We ran r2SCAN on triclinic La3PtAg (P-1, No. 2) and found that its dNN(Ag–Ag) is 2.90 Å and its first-neighbor distance r(La–Pt) is 2.93 Å.
We ran r2SCAN on orthorhombic KLiMoO4·H2O (Pbca, No. 61) and found that its hole mass along the b-axis is 5.5 m_0, its a-axis hole effective mass is 19 m_0 and its hole effective mass along c is 39 m_0.
We ran r2SCAN on MgRh2B (Pmma) and found that its ε′(633 nm) is -2.0 and its imaginary part of the dielectric function at 633 nm is 16.
We ran r2SCAN on trigonal Ac(OH)S (P3m1, No. 156) and found that its average Ac Bader charge is 2.21 e, its average O Bader charge is -1.36 e, its average H Bader charge is 0.56 e and its average S Bader charge is -1.41 e.
When tetragonal Y2Cu2Al (P4/mbm, No. 127) is calculated with r2SCAN, the ε′(633 nm) is -4.8 and the imaginary part of the dielectric function at 633 nm is 16.
When tetragonal RbAcTe4 (P4/nbm, No. 125) is calculated with r²SCAN+rVV10, the EFG Vzz (Te) is 75.8 ×10²¹ V/m² and the Te quadrupolar asymmetry parameter ηQ is 0.09.
When GaTi4Te8 (F-43m) is calculated with r²SCAN+rVV10, the maximum spin moment within an atomic sphere is 0.76 μB and the altermagnetic stabilisation energy, min E_other − min EAM is -41 meV per magnetic atom.
We ran r2SCAN on rhombohedral YAu4Sn2 (R-3m, No. 166) and found that its average Y Bader charge is 1.82 e, its average Au Bader charge is -0.75 e and its average Sn Bader charge is 0.60 e.
When rhombohedral CaScIn4O8 (R3m, No. 160) is calculated with r2SCAN, the average Ca Bader charge is 1.59 e, the average Sc Bader charge is 2.11 e, the average In Bader charge is 1.79 e and the average O Bader charge is -1.36 e.
We ran r2SCAN on Mg2Ni3P (R-3m) and found that its ε′(633 nm) is -6.8 and its imaginary part of the dielectric function at 633 nm is 17.
We ran r2SCAN on rhombohedral SrCa2YAu4 (R-3m, No. 166) and found that its modulus of the calcium nuclear quadrupole coupling e²Qq/h is 0.376 MHz and its max. NQR freq. (Ca) is 0.081 MHz.
We ran r²SCAN+rVV10 on monoclinic C9H7BrCl3N3 (P2_1, No. 4) and found that its hole mass along the b-axis is 2.3 m_0 and its hole band mass in a direction inclined at 4° to [100] is 37 m_0.
We ran r²SCAN shifted to the HSE06 gap on monoclinic Na3Sc2AlSe6 (C2/m, No. 12) and found that its theoretical blueshift of the absorption onset from the bandgap is 0.53 eV, its photon energy hν at the 10 per micron onset of direct absorption is 3.04 eV, its direct optical absorption coefficient α at λ = 589 nm is 0.00 per μm and its ideal solar cell efficiency η (thickness L = 0.5 μm, direct absorption) is 6.9 %.
When triclinic Gd2Si2O7 (P-1, No. 2) is calculated with r2SCAN, the ΔEf is -3.44 eV/atom.
We ran r²SCAN+U on rhombohedral CuZnFe4O8 (R3m, No. 160) and found that its log-log slope of magnetic moment versus volume is 0.08 and its inverse volume compressibility is 188 GPa.
When tetragonal Y2CoPd (P4/mmm, No. 123) is calculated with r2SCAN, the elastic shear modulus is 42.4 GPa, the elastic modulus is 109 GPa, the Poisson's ratio σ is 0.29, the mass density is 6.95 g/cm3, the inverse volume compressibility is 86.3 GPa and the universal anisotropy index A^U is 0.10.